Calculated properties

TbCrTeO6 [P-31c] by r2SCAN+rVV10 (remark: 4f moments left out) => net magnetic moment μ 0.00 μ_B/atom
Sr16Co7Nb8SbO48 [C2/m] by r2SCAN+U => net magnetic moment μ 0.03 μ_B/atom
CaB2C2 [I4/mcm] by r2SCAN+rVV10 => mean atomic volume 10.5 Å³/atom
Sb2TeS5 [Cmcm] by r2SCAN+D4 => net magnetic moment μ 0.00 μ_B/atom
BiCuOTe [P4/nmm], (201) surface by r²SCAN => surface formation energy 0.39 J m⁻²
ZnAlAsS [R3m] by r²SCAN => enthalpy of formation -0.61 eV atom⁻¹
ZrMoSi [Pnma], (101) surface by r²SCAN => E_vac − E_F 3.66 eV
Cu8Ga7RuO16 [P1] by r²SCAN => mean atomic volume 11.7 Å³/atom
Y3ZnN [Pm-3m], (100) surface by the study of adsorption in HSE06+D4 (starting from r2SCAN's structures) => energy change on hydrogen adsorption using the HSE06 hybrid functional with Grimme's D4 dispersion -0.98 eV
Pt2Ge [I4/mmm] by r²SCAN => bulk elastic modulus 198 GPa
Ti3GaC2 [P63/mmc] by r²SCAN => net magnetic moment μ 0.00 μ_B/atom
Sn3GeTe4 [R3m], copper interstitial (Cu(i)) by the study of a defect (r2SCAN+rVV10, against HSE06's band edges) => defect formation energy E_f (E_F at midgap, most favorable chemical potentials) 1.33 eV, interstitial E_f at E_F = E_g/2 (elemental chemical potential) 1.20 eV